{"formula": "Zn(C₂H₅)/Mo(110)", "xc": "rev-vdW-DF2", "shortest bond from adsorbate Zn to surface Mo [Å]": 2.75, "Zn-C bond length within the adsorbate [Å]": 1.98, "C-H bond length within the adsorbate [Å]": 1.10, "C-C bond length within the adsorbate [Å]": 1.53}